DFT results

According to r2SCAN+rVV10, the reaction Y-O-H* + LaCp3 → Y-O-La(C5H5)2* + CpH (next cycle's ligand exchange; following O-H* + YCp3 → O-Y(C5H5)2* + CpH and then O-Y(C5H5)2* + H2O → O-Y(C5H5)(OH)* + CpH and then O-Y(C5H5)(OH)* + H2O → O-Y(OH)2* + CpH; the grafted Y is bonded to three O and one OH of the surface) on low-cristobalite SiO2(101) carrying 4.9 single (Q³) SiOH groups per 100 Å² (calculated in a cell of 1.63 square nanometers) (remark: a surface group had already gained or lost an atom, unlike in the equation; the starting fragment isn't quite the equation's) has a TS bond length of the new H-C bond of 1.26 Å, a TS bond length of the new La-O bond of 2.24 Å, a TS bond length of the scissile O-H bond of 1.45 Å, a La-C distance at the transition state (a bond that the reaction breaks, shortest of 5) of 3.01 Å, a La-C distance at the transition state (a bond that the reaction breaks, longest of 5) of 3.06 Å and a lower bound on the imaginary barrier frequency ω‡ of 672 cm-1. At the LAK on r2SCAN geometries level, InGaZnO4:Lu (R3m, 11.1% substitution on the Ga site, [Lu] = 1.4×10²¹ cm⁻³) (host crystal with unmixed Ga and Zn layers at its undoped r2SCAN lattice constants, regularly spaced neutral dopants, without spin-orbit effects) (remark: the same calculation in HSE06 missed its lab check) shows a theoretical doped-minus-undoped band gap difference using the host-like band edges of 0.100 eV. According to GGA-PBEsol, the band of the O-H stretch of hydrogen-bonded OH bonded to Ga and In (the higher in wavenumber of 2 such; one mode per cell) at the reacting site before the step O-SiH2(NEt2)* + H2O → O-SiH2(OH)* + HNEt2 (earlier: SiH2(NEt2)2 binds at O-H and loses NEt2 as HNEt2) on amorphous InGaZnO4 with 6.9 OH per nm² (1.2 nm² cell) (remark: such values missed their lab check in r2SCAN+rVV10; one small patch, and a learned potential made the glass) has a harmonic vibrational frequency of 3193 cm-1. At the rev-vdW-DF2 level, HCHO* → HCO* + H* on EtCp-precovered Ru(0001) (1.9 EtCp/nm²) (1.59 nm² of surface per periodic cell) (remark: this method missed its lab check on clean surfaces' barriers; any barrier to entering the layer is left out) shows an apparent activation energy relative to the gas-phase reactant of -1.29 eV.